We ran r2SCAN on Ti6MnP2 (P-62m, No. 189) and found that its elastic stiffness C11 is 273 GPa, its elastic stiffness C12 is 103 GPa, its elastic stiffness C13 is 91.1 GPa, its elastic stiffness C33 is 188 GPa and its elastic stiffness C44 is 102 GPa.
When La2Mg4RhPt (Amm2, No. 38) is calculated with r2SCAN, the volume-normalized absorption cross section of a small nanosphere in water (400–700 nm) is 19 μm²/μm³ and the volume-normalized absorption cross section of a small nanosphere in water (700–1350 nm) is 6.2 μm²/μm³.
When CsAgBiBr6 (C2, No. 5) is calculated with r2SCAN+rVV10, the number of 6p electrons per bismuth atom in filled states is 2.0, the number of 4p electrons per bromine atom in filled states is 5.4 and the occupied Br 4p band centre relative to the VBM is -1.64 eV.
We ran r2SCAN on LaCu2Al10 (Fmmm, No. 69) and found that its L* is 90, its color coordinate a* is 0.00, its yellowness (b*) is 1 and its CIELAB chroma C* is 1.
We ran r2SCAN+rVV10 on C12H10Cl2N2O4Pd (P-1) and found that its hole effective mass at 5° from the a axis is 1.7 m₀ and its effective hole mass along a direction 14 degrees from the crystallographic b axis is 11 m₀.
We ran r2SCAN+rVV10 on C17H16O4 (P1, No. 1) and found that its electron effective mass at 2° from the a axis is 2.3 m₀ and its effective mass of electrons (3° from the normal to the a–c plane) is 42 m₀.
We ran r2SCAN+rVV10 on C34H20N2O8 (P-1) and found that its mean atomic volume is 10 Å^3/atom.
We ran r2SCAN on HfNi4Al8 (I4/mmm, No. 139) and found that its Ni–Al nearest-neighbor distance is 2.46 Å and its Hf–Al nearest-neighbor distance is 2.86 Å.
When K2Cu2MgCl6 (C2/m, No. 12) is calculated with r2SCAN+rVV10, the number of 3p electrons per potassium atom in filled states is 6.0, the occupied K 3p band centre relative to the VBM is -13.46 eV, the number of 3d electrons per copper atom in filled states is 9.8, the occupied Cu 3d band centre relative to the VBM is -0.93 eV, the number of 3p electrons per chlorine atom in filled states is 5.7 and the occupied Cl 3p band centre relative to the VBM is -3.76 eV.
We ran HSE06 on BaGaAlS4 (P4/nbm, No. 125) and found that its theoretical band gap is 3.8 eV.
When AmZrF6 (Cmme, No. 67) is calculated with r2SCAN, the m*_DOS (electrons) is 13 m₀, the conduction band effective density of states Nc at 300 K is 1.1e+21 cm^-3, the gap to the next-higher conduction band in the same spin channel is 0.00 eV, the energy separation to the opposite-spin conduction band minimum is 0.02 eV, the hole DOS effective mass is 31 m₀ and the VB effective density of states at 300 K is 4.4e+21 cm^-3.
When lanthanum disilicide (C2/m, No. 12) is calculated with r2SCAN, the DOS at EF is 0.23 per eV per atom.
When Ag3CoF6 (P21/c, No. 14) is calculated with r2SCAN+U shifted to the HSE06 gap, the theoretical offset of the absorption onset above the band gap is 0.02 eV, the energy at which direct absorption first reaches 10 per micrometre is 2.62 eV, the direct contribution to the absorption coefficient at 589 nm is 0.00 per μm and the ideal PCE at 0.5 μm absorber thickness (direct transitions only) is 11.3 %.
We ran r2SCAN on SrNb2As2 (I4/mmm) and found that its real part of the dielectric function at 633 nm is 9.3 and its optical dielectric constant (imaginary part, 633 nm) is 14.
When HfAuIn2 (P4/mmm) is calculated with r2SCAN, the real part of the dielectric function at 633 nm is 4.3 and the optical dielectric constant (imaginary part, 633 nm) is 29.
When Ca2Zn4InAl3 (P-4m2) is calculated with r2SCAN, the L* is 80, the color coordinate a* is -3, the yellowness (b*) is 1 and the CIELAB chroma C* is 3.